Simulation summary

Compound	System	Theory	Remark	Switching-induced shift of the electron injection barrier (P away from minus toward the electrode) [eV]
a shorted capacitor of wurtzite AlN (0001) between Ru(0001) electrodes	8 cation planes thick, hcp Ru strained to fit the film, abrupt single-domain model	PBEsol on r2SCAN+rVV10 geometries	the same calculation in r2SCAN+rVV10 missed its lab check; sensitive to the k-mesh; includes any change in the interface's bonding	-0.18